monoclinic MgNi₅AsP in C2/c, #15 | PET-OMat-S (machine-learned potential) | transverse speed of sound in a polycrystal: 2.619 km/s | elastic Debye temperature: 373.2 K
rhombohedral Fe₆Mn₂Co in R3̄, #148 | PET-OMat-S (machine-learned potential) | transverse speed of sound in a polycrystal: 3.183 km/s | elastic Debye temperature: 470.8 K
La2ZnCd2Ga2 in Cm | DFT (r2SCAN) | transverse speed of sound in a polycrystal: 2.079 km/s | elastic Debye temperature: 240.5 K
monoclinic TaNbW₂Mo₄ in P2/m, #10 | PET-OMat-S (machine-learned potential) | transverse speed of sound in a polycrystal: 2.742 km/s | elastic Debye temperature: 359.9 K
tetragonal La₂MnReIn₁₀ in I4/mmm, #139 | SevenNet-0 (machine-learned potential) | transverse speed of sound in a polycrystal: 1.568 km/s | elastic Debye temperature: 179.6 K
orthorhombic Rb₈Na₄BiAs₃ in Imm2, #44 | DFT-PBEsol | transverse speed of sound in a polycrystal: 1.549 km/s | elastic Debye temperature: 153.9 K
Sc3Ag3TeSe5 in P31m | DFT-PBEsol | transverse speed of sound in a polycrystal: 1.952 km/s | elastic Debye temperature: 234.8 K
orthorhombic B₂NP in Pmn2₁, #31 | DFT-PBEsol | transverse speed of sound in a polycrystal: 7.950 km/s | elastic Debye temperature: 1272 K
monoclinic Zn₂CdHg₂Se₂Te₃ in Cm, #8 | PET-OMAD-S (machine-learned potential) | transverse speed of sound in a polycrystal: 1.579 km/s | elastic Debye temperature: 171.1 K
orthorhombic TiTaNi₂AlSi₃ in Pmm2, #25 | DFT-PBEsol | transverse speed of sound in a polycrystal: 3.462 km/s | elastic Debye temperature: 484.7 K
monoclinic RbKSb₂S₄ in C2, #5 | DFT-PBEsol | transverse speed of sound in a polycrystal: 1.546 km/s | elastic Debye temperature: 164.5 K
monoclinic Sr₈TeSe₅ in C2/m, #12 | PET-OMAD-S (machine-learned potential) | transverse speed of sound in a polycrystal: 2.145 km/s | elastic Debye temperature: 217.4 K
Ba4Cu3AuAs4 in Imm2 | MACE-MPA-0 (machine-learned potential) | transverse speed of sound in a polycrystal: 2.219 km/s | elastic Debye temperature: 246.0 K
KPbF2Br in Cmcm | DFT-PBEsol | transverse speed of sound in a polycrystal: 1.306 km/s | elastic Debye temperature: 155.5 K
triclinic Sc₄Al₂As₅Se in P1, #1 | DFT-PBEsol | transverse speed of sound in a polycrystal: 2.972 km/s | elastic Debye temperature: 366.2 K
orthorhombic Sc₂AsPO₈ in Amm2, #38 | GAM | transverse speed of sound in a polycrystal: 3.893 km/s | elastic Debye temperature: 549.7 K